Calculated properties

- DyCrO4 in I4122: r2SCAN+U stiffness coefficient c11 242 GPa, stiffness coefficient c12 63.5 GPa, stiffness coefficient c13 93.4 GPa, stiffness coefficient c33 329 GPa, stiffness coefficient c44 51.8 GPa, stiffness coefficient c66 17.2 GPa
- Sr3Pt4As4 in Pmmm: r²SCAN stiffness coefficient c11 109 GPa, stiffness coefficient c12 44.5 GPa, stiffness coefficient c13 61.9 GPa, stiffness coefficient c22 170 GPa, stiffness coefficient c23 89.0 GPa, stiffness coefficient c33 184 GPa
- Pr(SO4)Cl in P21/c: r²SCAN stiffness coefficient c11 113 GPa, stiffness coefficient c12 47.3 GPa, stiffness coefficient c13 42.8 GPa, stiffness coefficient c22 116 GPa, stiffness coefficient c23 43.0 GPa, stiffness coefficient c33 79.9 GPa
- Bi3 Sc4 in I-43d: r2SCAN+rVV10 stiffness coefficient c11 126 GPa, stiffness coefficient c12 41.5 GPa, stiffness coefficient c44 31.2 GPa